Calculated properties

[hybrid DFT (HSE06)] Y3WO6(BO3) (P63): theoretical smallest direct gap = 4.98 eV, theoretical Eg (with SOC) = 4.88 eV, theoretical smallest same-k valence-to-conduction gap with SOC = 4.93 eV
[hybrid DFT (HSE06)] triclinic Cl6 Rb2 Sn1 Zn1 (P1): theoretical smallest direct gap = 4.29 eV, theoretical Eg (with SOC) = 4.09 eV, theoretical smallest same-k valence-to-conduction gap with SOC = 4.25 eV
[hybrid DFT (HSE06)] monoclinic Al1 Cr1 La2 O6 (C2/m): theoretical smallest direct gap = 4.77 eV
[hybrid DFT (HSE06)] monoclinic Al1 Ga1 Mg1 Se2 Te2 (C2): theoretical smallest direct gap = 2.50 eV, theoretical Eg (with SOC) = 2.29 eV, theoretical smallest same-k valence-to-conduction gap with SOC = 2.34 eV